Simulation summary

At the ωB97X-D3(BJ) level, gaseous SiF2(NH2)2⁺ (doublet, cation of: diaminodifluorosilane) shows a net Hirshfeld charge on the Si atom of 0.71 e, a Hirshfeld partial charge on each fluorine atom of -0.13 e, a sum of Hirshfeld atomic charges within each amido ligand of 0.28 e, an integrated spin density on the Si atom (Hirshfeld partitioning) of 0.02, an unpaired spin population on each fluorine from Hirshfeld analysis of 0.00 and a Hirshfeld spin population per amido ligand of 0.49.
At the ωB97X-D3(BJ) level, gaseous SiF2(OMe) (name: difluoro(methoxo)silicon) shows a net Hirshfeld charge on the Si atom of 0.50 e, a Hirshfeld partial charge on each fluorine atom of -0.19 e, a charge on the MeO ligand from Hirshfeld population analysis of -0.11 e, an integrated spin density on the Si atom (Hirshfeld partitioning) of 0.75, an unpaired spin population on each fluorine from Hirshfeld analysis of 0.07 and an integrated spin density on the MeO moiety (Hirshfeld partitioning) of 0.11.
At the ωB97X-D3(BJ) level, gaseous SiCl(OMe)3⁻ (doublet, anion of: chlorotrimethoxysilane) (remark: the ion is at best metastable) shows a net Hirshfeld charge on the Si atom of 0.31 e, a net Hirshfeld charge on the Cl atom of -0.45 e, a lowest Hirshfeld group charge among the methoxy ligands of -0.31 e, a highest sum of Hirshfeld atomic charges within one methoxide ligand of -0.28 e, an integrated spin density on the Si atom (Hirshfeld partitioning) of 0.60 and an integrated spin density on the Cl atom (Hirshfeld partitioning) of 0.20.
According to ωB97X-D3(BJ), gaseous Si(NMe2) (name: (dimethylamido)silicon) has a net Hirshfeld charge on the Si atom of 0.06 e, a partial charge of the N(CH₃)₂ ligand by Hirshfeld partitioning of -0.06 e, an integrated spin density on the Si atom (Hirshfeld partitioning) of 0.87 and a Hirshfeld ρ_spin(NMe₂) of 0.13.
At the ωB97X-D3(BJ) level, gaseous SiH2(iPr)⁻ (singlet, anion of: dihydrido(isopropyl)silicon) shows a net Hirshfeld charge on the Si atom of -0.32 e, a Hirshfeld atomic charge of each terminal H bound to the Si centre of -0.16 e and a Hirshfeld charge of the iPr ligand of -0.36 e.
According to ωB97X-D3(BJ), gaseous SiCl2BrI⁻ (doublet, anion of: bromodichloroiodosilane) has a net Hirshfeld charge on the Si atom of 0.13 e, a Hirshfeld partial charge on each chlorine atom of -0.22 e, a net Hirshfeld charge on the Br atom of -0.31 e, a net Hirshfeld charge on the I atom of -0.38 e, an integrated spin density on the Si atom (Hirshfeld partitioning) of 0.41 and an unpaired spin population on each chlorine from Hirshfeld analysis of 0.04.
According to ωB97X-D3(BJ), gaseous SiH3(iPr)⁺ (doublet, cation of: isopropylsilane) has a net Hirshfeld charge on the Si atom of 0.52 e, a Hirshfeld atomic charge of each terminal H bound to the Si centre of -0.02 e, a Hirshfeld charge of the iPr ligand of 0.54 e, an integrated spin density on the Si atom (Hirshfeld partitioning) of 0.24, a Hirshfeld spin population of each monatomic H ligand on the central Si of 0.02 and a Hirshfeld spin population on the isopropyl ligand of 0.70.
According to ωB97X-D3(BJ), gaseous SiF (name: fluorosilylidyne radical) has a net Hirshfeld charge on the Si atom of 0.21 e, a net Hirshfeld charge on the F atom of -0.21 e, an integrated spin density on the Si atom (Hirshfeld partitioning) of 0.93 and an integrated spin density on the F atom (Hirshfeld partitioning) of 0.07.
At the ωB97X-D3(BJ) level, gaseous SiHFClI⁻ (doublet, anion of: chlorofluoroiodosilane) shows a net Hirshfeld charge on the Si atom of 0.14 e, a net Hirshfeld charge on the H atom of -0.11 e, a net Hirshfeld charge on the F atom of -0.25 e, a net Hirshfeld charge on the Cl atom of -0.33 e, a net Hirshfeld charge on the I atom of -0.45 e and an integrated spin density on the Si atom (Hirshfeld partitioning) of 0.53.
At the ωB97X-D3(BJ) level, gaseous SiHCl3⁻ (doublet, anion of: trichlorosilane (TCS)) shows a net Hirshfeld charge on the Si atom of 0.10 e, a net Hirshfeld charge on the H atom of -0.11 e, an algebraically smallest Hirshfeld charge of an individual chlorine atom of -0.37 e, a max. Hirshfeld charge on one Cl atom of -0.25 e, an integrated spin density on the Si atom (Hirshfeld partitioning) of 0.57 and an integrated spin density on the H atom (Hirshfeld partitioning) of 0.03.
At the ωB97X-D3(BJ) level, gaseous Si(NH3) (name: amminesilicon) shows a net Hirshfeld charge on the Si atom of -0.31 e, a net Hirshfeld charge on coordinated NH₃ of 0.31 e, an integrated spin density on the Si atom (Hirshfeld partitioning) of 1.86 and an integrated Hirshfeld spin density on the NH₃ ligand of 0.14.
According to ωB97X-D3(BJ), gaseous SiH2(NHtBu)⁻ (singlet, anion of: (tert-butylamido)dihydridosilicon) has a net Hirshfeld charge on the Si atom of -0.29 e, a Hirshfeld atomic charge of each terminal H bound to the Si centre of -0.16 e and a Hirshfeld charge on the tert-butylamido ligand of -0.39 e.